| crystal | case | theory | closest bonding distance of adsorbate N to surface Ni [Å] |
|---|---|---|---|
| pyridine* on clean Ni(111) | intact molecule, surface coverage 1.20 nm^-2 | vdW-DF2 | 2.05 |